compound, case, method, remark, Fermi-referenced Cu 2p3/2 XPS binding energy calibrated to a single measured peak [eV], ΔEB(Cu 2p3/2) relative to the substrate line [eV], initial-state term of ΔEB(Cu 2p3/2) relative to the substrate line [eV], final-state contribution to the Cu 2p3/2 core-level shift relative to the substrate peak [eV]
adsorbate-free Cu(111), "surface Cu atom (bonded to 9 Cu, and to N of the adsorbate; 0.2 Å above the adsorbate-free surface's top heavy atom; one of 2 alike) beside the adsorbed product of the step aniline → NHPh* + H* (aniline dissociates at a bond to H), coverage 1.14 per nm²", r²SCAN ΔSCF on r²SCAN+rVV10 geometries, "its lab check passed, but had no case like this; the product may have lower forms", 932.44, -0.36, -0.32, -0.04